Formula  Case  Method  Remark  Result
non-crystalline HfO2 carrying 6.7 OH per nm² of surface  C atom (in C8H25N4Zr; bonded to 3 H and N; one of 8 alike) of reacted Zr(NMe2)4 (turned into C8H25N4Zr (with H from the slab, on Hf and O)), coverage 0.84 × 10¹⁴ cm⁻²  r²SCAN ΔSCF on r²SCAN+rVV10 geometries  not checked against measurements; one small patch, and a learned potential made the glass; other products may be lower  C 1s binding energy shift with respect to C bound to 3 H and one N in gas-phase TDMAZr -0.42 eV; initial-state effect on the C 1s XPS shift from C bound to 3 H and N in the free Zr(NMe2)4 molecule 0.44 eV; final-state (screening) part of the C 1s shift (relative to C bonded to 3 H and N in gaseous Zr(NMe2)4) -0.86 eV
SiO2(101) (α-cristobalite, single SiOH: 4.9 nm⁻²)  C atom (in C12H29HfO4; bonded to H, O and 2 C; C-O 1.43 Å, C-C 1.52 Å; one of 3 alike) of reacted Hf(OiPr)4 (turned into C12H29HfO4 (with H from the slab, on O)), coverage 0.61 × 10¹⁴ cm⁻²  PBEsol ΔSCF on r²SCAN+rVV10 geometries  not checked against measurements; other products may be lower  core-level C 1s binding-energy shift (relative to C bonded to H, O and 2 C in gaseous Hf(OiPr)4) -0.40 eV
bare (110) face of RuAl  C atom (bonded to O and Mo, and to 2 Ru and Al of the surface; one of 2 alike) of intact adsorbed Mo(CO)6, coverage 1.00 × 10¹⁴ cm⁻²  RPBE ΔSCF on r²SCAN+rVV10 geometries  not checked against measurements; at best metastable, as a reacted form is lower  C 1s core-level shift (work function of the adsorbate-free surface added) with respect to C bound to O and Mo in gaseous molybdenum hexacarbonyl -3.27 eV
non-crystalline Al2O3 carrying 7.2 OH per nm² of surface  C atom (bonded to 3 H and B; C-B 1.61 Å) of intact adsorbed BMe3, coverage 0.90 × 10¹⁴ cm⁻²  HSE06 ΔSCF on r²SCAN+rVV10 geometries  not checked against measurements; one small patch, and a learned potential made the glass; the surface is metastable, as it has a lower form  core-level C 1s binding-energy shift (relative to C bonded to 3 H and B in gaseous BMe3) -1.79 eV